Calculated properties

Compound & Space group & Functional & Result \\
\hline
Li2GeN2 & I-42d & r²SCAN & magnetic moment 0.00 μB per atom \\
Ge1 I2 La2 & R$\bar{3}$m, rhombohedral & r²SCAN+rVV10 & density 5.35 g/cm³; energy above competing phases -16 meV/atom; cohesive energy 4.58 eV/atom \\
Bi2 Se4 Sn1 & R3m, rhombohedral & r²SCAN+rVV10 & density 6.83 g/cm³; energy above competing phases 39 meV/atom; cohesive energy 3.18 eV/atom \\
Ag2 Na3 Sc1 & P4/mmm, tetragonal & PBE & volume 26.6 Å³ per atom \\